DFT results

barium gold phosphide (BaAuP) [P3̄m1], neutral V_Ba, 54-atom cell; TM; density of states within about 0.4 eV of the Fermi energy 0.149 states/eV per atom
Nb5V2CN6 [P3m1]; r2SCAN meta-GGA; density of states within about 0.4 eV of the Fermi energy 0.298 states/eV per atom
Ta-Mo compound TaMo₂ [I4/mmm], neutral Ta_Mo, 27-atom cell; DFT (PBEsol); density of states within about 0.4 eV of the Fermi energy 0.493 states/eV per atom
Mg-Sc-Rh compound Mg₃Sc₄Rh [P4/mmm]; MS0; density of states within about 0.4 eV of the Fermi energy 0.796 states/eV per atom
AuAg14Bi [Amm2], neutral O interstitial, 32-atom cell; DFT-LDA; density of states within about 0.4 eV of the Fermi energy 0.290 states/eV per atom
B2 NiAl [Pm3̄m], Hf_Ni, 1 in 16; optB86b-vdW; density of states within about 0.4 eV of the Fermi energy 0.534 states/eV per atom
Co-Au-Cu-Sn compound CoAuCuSn₃ [P3̄m1], Pd_Cu, 1 in 6; r²SCAN-L; density of states within about 0.4 eV of the Fermi energy 0.526 states/eV per atom
Ru3Co4Ge2Si2 [P3m1], Pt substituting for Ru (7-fold site), 1 in 9; vdW-DF2; density of states within about 0.4 eV of the Fermi energy 1.024 states/eV per atom; electron spin polarization in an energy window around EF -13.37 %; largest local magnetic moment (spin contribution) 1.136 μ_B
Pd-Sn compound PdSn₂ [Fm3̄m]; optB88-vdW (remark: doubtful); density of states within about 0.4 eV of the Fermi energy 0.397 states/eV per atom
silver aluminum telluride (AgAl₂Te₄) [P4̄2m]; WC; density of states within about 0.4 eV of the Fermi energy 0.417 states/eV per atom
Ti-Nb-Ni compound Ti₂Nb₄Ni₉ [Cm]; TM; density of states within about 0.4 eV of the Fermi energy 0.968 states/eV per atom
SrMgCu10 [Pmmm], neutral Cu interstitial, 24-atom cell; DFT-LDA; density of states within about 0.4 eV of the Fermi energy 0.334 states/eV per atom
zirconium germanide (Zr₃Ge₂) [P4/mbm], Hf_Zr (6-fold site), 16.7% Hf; TM; density of states within about 0.4 eV of the Fermi energy 0.711 states/eV per atom
tungsten phosphide (WP₂) [C2/m], Ir_W, 1 in 12; r2SCAN meta-GGA; density of states within about 0.4 eV of the Fermi energy 0.271 states/eV per atom
Ti-Co-Ir compound Ti₈Co₇Ir [I4/mmm]; HSE06 hybrid DFT; density of states within about 0.4 eV of the Fermi energy 0.394 states/eV per atom; electron spin polarization in an energy window around EF 59.63 %; largest local magnetic moment (spin contribution) 1.782 μ_B
Mg-In-Sn compound Mg₄In₄Sn [I4/mmm], neutral In_Mg, 27-atom cell; DFT (PBEsol); density of states within about 0.4 eV of the Fermi energy 0.406 states/eV per atom
rhombohedral perovskite LaCuO₃; r2SCAN meta-GGA; density of states within about 0.4 eV of the Fermi energy 0.241 states/eV per atom
SrCo₂GeN [Cmcm], neutral V_Co, 30-atom cell; r²SCAN+rVV10 (remark: doubtful: the cells may be in different spin or electronic states, so their differences needn't come from the stated change); density of states within about 0.4 eV of the Fermi energy 0.475 states/eV per atom; electron spin polarization in an energy window around EF 3.13 %; total spin moment ms of the cell 1.845 μ_B; largest local magnetic moment (spin contribution) 1.292 μ_B
Sr-Pd-Au compound Sr₈Pd₅Au [I4̄], K_Sr (next to 1 Au and 2 Pd), 1 in 16; DFT (PBEsol); density of states within about 0.4 eV of the Fermi energy 0.436 states/eV per atom
scandium gallium nitride (Sc₆Ga₂N) [Fm3̄m], Hg_Ga, 1 in 8; r2SCAN meta-GGA; density of states within about 0.4 eV of the Fermi energy 0.836 states/eV per atom
Y-Au-Ga compound YAu₃Ga₂ [P1̄]; SOGGA; density of states within about 0.4 eV of the Fermi energy 0.353 states/eV per atom
Co6Hf2ZrSi6 [C2/m], neutral Hf vacancy, 30-atom cell; r2SCAN meta-GGA; density of states within about 0.4 eV of the Fermi energy 0.454 states/eV per atom
calcium zinc germanide (Ca₂Zn₃Ge) [Pmc2₁]; DFT (PBEsol); density of states within about 0.4 eV of the Fermi energy 0.377 states/eV per atom
Pd-Al compound Pd₃Al [P4/mbm], neutral Al_Pd (12-fold site), 32-atom cell; DFT (PBEsol); density of states within about 0.4 eV of the Fermi energy 0.437 states/eV per atom